Computed values

At the r²SCAN+rVV10 level, a Cl-on-N substitution (next to 2 Hf, 2 Ta and 2 Zr) in Ta2Zr3HfN6 in Cm (1 out of 18) shows a density of electronic states g(E) within roughly 0.4 eV on either side of the Fermi level of 0.340 states/eV per atom.
According to DFT-HSE06, Ni3CuIrTa in R3m has a density of electronic states g(E) within roughly 0.4 eV on either side of the Fermi level of 0.530 states/eV per atom, a G_VRH of 113.0 GPa, an E_Hill of 295.8 GPa, a frequency of the highest optical mode at Γ in the computed cell of 424.2 cm-1, a mixing energy relative to TaIrCu4 and TaIrNi4 in the F-43m structure of 14.27 meV per atom and a polycrystalline Poisson's ratio ν (Hill average) of 0.309.
At the DFT-PBEsol level, Tl2Pd3Se2 in R-3m shows a density of electronic states g(E) within roughly 0.4 eV on either side of the Fermi level of 0.502 states/eV per atom.
At the rev-vdW-DF2 level, ScCaS2 in R-3m shows a density of electronic states g(E) within roughly 0.4 eV on either side of the Fermi level of 0.428 states/eV per atom.
According to rMS-RPBEl, C15 Co2La has a density of electronic states g(E) within roughly 0.4 eV on either side of the Fermi level of 0.849 states/eV per atom, a near-EF spin polarization of -32.99 % and a largest local spin magnetic moment μ_spin of 1.028 Bohr magnetons.
At the r²SCAN+rVV10 level, Cu2Au4Sr3 in C2/m shows a density of electronic states g(E) within roughly 0.4 eV on either side of the Fermi level of 0.369 states/eV per atom.
At the DFT-PBEsol level, a neutral Cu interstitial in Y3NiCu2Al3 in P31m (27-atom cell) shows a density of electronic states g(E) within roughly 0.4 eV on either side of the Fermi level of 0.635 states/eV per atom.
According to DFT-r2SCAN, an Au-on-Ni substitution in Pb3NiY5 in P63/mcm (1 out of 4) has a density of electronic states g(E) within roughly 0.4 eV on either side of the Fermi level of 0.672 states/eV per atom.